Computed values

Task: estimate the r2SCAN+U result for AgCu5Ge5BO18 [P1].
Answer: energy of formation -1.39 eV per atom